Computed values

Formula  Space group  Case  Theory  Result
Ga6AsBi5  #146  -  MS0  electronic density of states near the Fermi level (within about 0.4 eV) 0.100 states/eV per atom
C3H6O  #14  -  r2SCAN+rVV10  me* 3.04 m_e
Ir6CrZr  #123  on the lattice of TaCrIr6  PBEsol  electronic density of states near the Fermi level (within about 0.2 eV) 0.656 states/eV per atom; spin polarization near EF 24.24 %; highest spin magnetic moment among all atomic sites 0.826 μ_B
PtAg3  Pm-3m  -  r2SCAN  enthalpy of formation -0.02 eV/atom
MgCa3O12  #5  -  vdW-DF3-opt2  calculated Eg^dir 2.474 eV
Nb2Fe3Co  P63/mmc  -  GAM  electronic density of states near the Fermi level (within about 0.4 eV) 1.190 states/eV per atom; spin polarization near EF 2.69 %; highest spin magnetic moment among all atomic sites 2.613 μ_B
Ti2N2S  #36  +1% uniaxial strain along [001]  PBEsol  lowest Γ-point phonon frequency excluding acoustic modes (imaginary reported as negative) 63.70 1/cm; average ε∞ 8.015; static refractive index n(0) averaged over directions 2.831
Hf3S4Te2  P3m1  -  LDA  electronic density of states near the Fermi level (within about 0.2 eV) 0.259 states/eV per atom
Bi3Sb2Se  Immm  -  PET-OMAD-S (machine-learned potential)  G_VRH 18.65 GPa; Young's modulus E in the Hill approximation 50.41 GPa; Poisson's ratio (Voigt–Reuss–Hill average) 0.351; vL (polycrystal) 3.047 km/s; polycrystalline transverse sound velocity 1.458 km/s; Debye characteristic temperature from elastic data 157.2 K
SbGa3Se4Te2  #8  -0.8% uniaxial strain along [100]  r2SCAN  average volume per atom 29.8 Å³/atom
Al4Ni3Ru2W  #99  +2% uniaxial strain along [110]  PET-OMat-S (machine-learned potential)  E_strained − E_unstrained 3.441 meV atom⁻¹; applied uniaxial stress (σ > 0 for tension) 4.348 GPa
CuBa2LiSb2  #187  -  N12  calculated Eg^dir 0.438 eV
HfTiAsP  P63mc  -  PET-MAD-S 1.6 (machine-learned potential)  average volume per atom 17.5 Å³/atom
Ga5AlCu2La2  #38  +2.4% uniaxial strain along [001], other dimensions held  HISS+SOC  calculated electronic band gap 0.00 eV
ZnRu2Mo  #225  -  PBEsol  bulk modulus K 270 GPa
BaMnOsO6  P312  -  SCAN  calculated electronic band gap 0.00 eV